Simulation summary

| Formula | Space group | Theory | Result |
|---|---|---|---|
| Mg2FeAsO6 | R3 | r2SCAN+U | electrons per atom (filled shells, Fe 3d) 5.7; band centre from the valence band top (filled shells, Fe 3d) -5.53 eV; electrons per atom (filled shells, As 4s) 0.6; band centre from the valence band top (filled shells, As 4s) -9.41 eV; electrons per atom (filled shells, As 4p) 1.1; band centre from the valence band top (filled shells, As 4p) -5.40 eV |
| Ba2InCmTe5 | Cmc21 | r2SCAN+rVV10 | largest spin moment within a sphere 6.81 μB; best other order less best altermagnet -1.6 meV per magnetic atom |